Simulation summary

DFT (PBE) predicts that Os2MgSi2 in I4/mmm, No. 139 has a computed bandgap energy of 0.00 eV.
HSE06 hybrid DFT gives In2Ba3S5Cl2 in Amm2, No. 38 a computed bandgap energy of 2.76 eV.
HSE06 hybrid DFT predicts that Lu4N2S3 in Pnnm has a computed bandgap energy of 2.15 eV.
HSE06 hybrid DFT predicts that BiSb in R3m, No. 160 has a computed bandgap energy of 0.05 eV.
r2SCAN meta-GGA gives RuNbO4 in I41md a computed bandgap energy of 0.00 eV.
HSE06 hybrid DFT gives Au2HgS2 in P21, No. 4 a computed bandgap energy of 1.90 eV.
HSE06 hybrid DFT predicts that Nb2CuAcO7 in Amm2, No. 38 has a computed bandgap energy of 0.99 eV.
HSE06 hybrid DFT predicts that ZrLi2P2 in P-3m1, No. 164 has a computed bandgap energy of 0.08 eV.
When HfSrO3 (cubic perovskite, Pm-3m) is measured, the band gap is 6.1 eV. GW (G₀W₀@r²SCAN) gives HfSrO3 in Imma, No. 74 a computed bandgap energy of 6.32 eV.
HSE06 hybrid DFT gives double perovskite InAgCs2F6 a computed bandgap energy of 4.30 eV.
r2SCAN meta-GGA gives spinel Ti2MgS4 a computed bandgap energy of 0.00 eV.
r2SCAN meta-GGA predicts that KAgReCl6 in P42/mmc has a computed bandgap energy of 1.50 eV.
r2SCAN meta-GGA gives Ta2ZrO6 in P42/mnm, No. 136 a computed bandgap energy of 0.09 eV.
HSE06+D3 predicts that LaBiO2Se in I4mm has a computed bandgap energy of 2.51 eV.
DD-RSH-CAM predicts that BeLi2H4 in P21/c, No. 14 has a computed bandgap energy of 7.36 eV.
r2SCAN meta-GGA gives LuCa2TlO5 in C2/m, No. 12 a computed bandgap energy of 1.77 eV.